Mo-doped MgZnO2 (Pmc2₁), 6.25% Mo_Mg, 1.3×10²¹ cm⁻³, ordered alloy, periodic array of neutral dopants, at the undoped r2SCAN lattice, site symmetry 1, no spin-orbit coupling
functional: HSE06 on r2SCAN geometries
remark: not checked against measurements; another form is close in energy, and other methods may prefer it
mean energy of the lowest Mo d resonance in the majority spin channel of the conduction band relative to the VBM: 5.34 eV
bottom of the lowest-lying majority-spin molybdenum d band in the conduction band above the valence-band edge: 5.33 eV
upper edge of the lowest majority-spin Mo d band in the conduction band, above the VBM: 5.36 eV
occupied fraction of the lowest Mo d-derived majority-spin level inside the conduction band: 0.0 %
share on Mo of the lowest majority-spin Mo d level in the conduction band: 69 %